Calculated properties

At the hybrid DFT (HSE06) level, the Co_Mo-V_Te defect pair in a free-standing 2H-MoTe₂ monolayer (remark: not checked against measurements) shows a pairing energy (neutral pair from neutral constituents, positive means attraction) of 1.47 eV.
According to hybrid DFT (HSE06), Nb on Mo's site beside P on S's site in free-standing monolayer 2H-MoS2 (remark: not checked against measurements) has a pairing energy (neutral pair from neutral constituents, positive means attraction) of -0.04 eV.